At the AM05 level, NbPb2C2Sn (Imm2, #44) (at 3 GPa) shows a mean density of states in a window of roughly ±0.2 eV centred on EF of 0.699 states/eV per atom.
At the PBE+D3(BJ) level, Rb5SeCl3 (P-62m, #189) (remark: doubtful) shows a directionally averaged hole effective mass (harmonic mean) of 1.793 m₀.
At the r²SCAN level, PtBiSb (platinum bismuth antimonide) (R3, #146) (-1.5% biaxial strain in the (0001) plane) shows a mean atomic volume of 24.0 Å³/atom.
According to TASK, Pb2SSe (P3m1, #156) has an electron band mass of 0.27 m₀.
At the GGA-PBE level, GaAlN2 (P3m1) (+2% uniaxial strain along [1-100], other dimensions held) shows an electron band mass of 0.22 m₀.
According to PET-OMat-S (machine-learned potential), Fe8Co7Ni intermetallic (P4/mmm, #123) (-3% biaxial strain in the (001) plane, other dimensions held) has a strain energy Es of 18.14 meV atom⁻¹ and a ⟨σ∥⟩ (tension positive) of -4.998 GPa.
According to GGA-PBE, Ga5AlN5P (P3m1, #156) has a mean atomic volume of 12.9 Å³/atom.
According to GGA-PBEsol, Ru2CoAg intermetallic (Pmmm, #47) (remark: doubtful: it includes the strain energy of another functional's geometry) has a formation energy of 0.49 eV/atom.
According to r²SCAN, MnWCoNi intermetallic (Fmmm, #69) has a mean atomic volume of 11.6 Å³/atom.
According to GGA-PBE, AuS (gold sulfide) (Fm-3m, #225) has a bulk elastic modulus of 99 GPa.
At the PET-OMat-S (machine-learned potential) level, MnFeNi6 intermetallic (P4/mmm, #123) (remark: without LO-TO splitting) shows a top zone-centre optical mode of 283 1/cm.
At the r²SCAN level, AlBP2 (P3m1, #156) (+1% biaxial strain in the (0001) plane) shows a directionally averaged hole effective mass (harmonic mean) of 0.425 m₀, a strain energy Es of 2.311 meV atom⁻¹ and a ⟨σ∥⟩ (tension positive) of 2.366 GPa.